Computed values

When the reaction O-H* + InMe3 → O-InMe2* + CH4 (first ligand exchange) on low-cristobalite SiO2(101) carrying 2.4 TMS-capped sites (OSiMe3) and 2.4 OH per nm² (cell area 1.63 nm²) is calculated with HSE06-D3(BJ)//r²SCAN+rVV10 with a CCSD(T) cluster correction (remark: r2SCAN+rVV10 missed its lab check on barriers), the activation energy from the adsorbed state is 0.92 eV, the ΔE‡ relative to separated reactants is 0.19 eV, the reverse activation barrier E_a,r with respect to the adsorbed products is 1.60 eV and the overall activation energy (maximum energy increase from any state to any later state, including desorption) is 0.92 eV.